First-principles data

When P substituting for C in Zr2AlC MAX phase [P63/mmc] (1 in 8) is calculated with PBEsol, the lattice parameter along the a axis is 3.328 Å, the c-axis lattice parameter is 14.48 Å, the average distance from the dopant site to its 6 nearest neighbors is 2.435 Å and the relative change in mean atomic volume is 2.032 %.

We ran WC on rhombohedral bismuth ferrite (remark: not the ground state; doubtful: it includes the strain energy of another functional's geometry) and found that its enthalpy of formation is -1.18 eV per atom.

When a (100)-oriented surface of In2GaP3 [Imm2, #44] (film 4.0 angstroms in thickness) is calculated with HSE06@PBE, the calculated band-gap energy is 2.46 eV.

We ran PBE+D3(BJ) on InGaS2 [P63mc, #186] and found that its lattice parameter along the a axis is 3.720 Å, its c-axis lattice parameter is 15.84 Å, its density is 4.350 g/cm3, its average nearest-neighbor distance is 2.440 Å and its mean interlayer distance is 7.919 Å.

When a (001)-oriented surface of rock-salt lanthanum monosulfide [Fm-3m, #225] (film 8.7 angstroms in thickness) is calculated with PBEsol, the near-Fermi-level density of states (DOS, window half-width ≈ 0.2 eV) is 0.418 states/eV per atom.

We ran HSE03 on a (110)-oriented surface of chalcopyrite copper aluminum diselenide [I-42d, #122] (film 3.9 angstroms in thickness) and found that its electron affinity (EA) is 3.13 eV.

We ran PET-MAD-S 1.6 (machine-learned potential) on a nanosheet of ZnGa2P2I2 and found that its average in-plane Young's modulus of the sheet is 25.39 N/m.

We ran HSE06 on the (110) surface of galena (PbS) [Fm-3m] (8.5 Å film) and found that its electron affinity (EA) is 3.05 eV. Experiment gives PbS (Fm-3m) an electron affinity of 4.6 eV (300 K).

When AuInSn2 [P-6m2] is calculated with LDA (remark: doubtful: it includes the strain energy of another functional's geometry), the enthalpy of formation is -0.07 eV per atom.

When YScAl2N4 [I-4m2, #119] is calculated with RPBE, the m_h* (harmonic average over directions) is 0.442 m_0.

When CdZnSeTe [Cm, #8] (ε_biaxial = +2.25%, strain plane (11-20) in the ordered-cell basis) is calculated with PBE0@PBE, the calculated largest energy gap near the Fermi level is 1.809 eV and the calculated gap between the highest occupied and lowest unoccupied levels is 1.809 eV.

We ran MEAM (force field) on CoCu [R-3m, #166] and found that its bulk modulus K is 197 GPa.

We ran PBEsol on a (001)-oriented surface of γ-lithium aluminate (film 4.7 angstroms in thickness) and found that its electron affinity (EA) is 2.59 eV.

We ran AM05 on SnSiGe2 [Pmm2, #25] and found that its near-Fermi-level density of states (DOS, window half-width ≈ 0.4 eV) is 0.054 states/eV per atom and its E_mix (ref. SnGe and SiGe, both Pmma) is 46.09 meV/atom.

We ran PBE on a (111)-oriented film of CaF2 (calcium fluoride) (t ≈ 13 Å, outermost F atoms replaced with Br) and found that its electron affinity (EA) is 3.20 eV.

We ran LDA on a sheet of MgBrI [P3m1] (3 layers) (remark: doubtful) and found that its electron affinity (EA) is 3.12 eV.